Simulation summary

amorphous Ga61Sn29Hf10 oxide was studied in r2SCAN+rVV10 (remark: a learned potential made the glass), where its cv (harmonic, 100 K) equals 0.167 J g⁻¹ K⁻¹, its cv (harmonic, 150 K) equals 0.253 J g⁻¹ K⁻¹, its cv (harmonic, 200 K) equals 0.321 J g⁻¹ K⁻¹, its cv (harmonic, 250 K) equals 0.373 J g⁻¹ K⁻¹, its cv (harmonic, 300 K) equals 0.411 J g⁻¹ K⁻¹ and its cv (harmonic, 400 K) equals 0.460 J g⁻¹ K⁻¹.
melt-quenched amorphous Ge₀.₂Te₀.₅₈S₀.₂₂ was studied in r2SCAN+rVV10 (remark: a learned potential made the glass; this method failed its lab check; its conductivities tend to be low), where its Allen-Feldman thermal conductivity at 300 K equals 0.127 W m-1 K-1 and its thermal diffusivity D at T = 300 K equals 0.107 mm²/s.